Calculated properties

1. TaMoCo5Ni (P4/mmm): r²SCAN formation energy 0.0 eV/atom
2. CoCu2Al4 (Cmmm): GGA-PBEsol volume 14 Å³/atom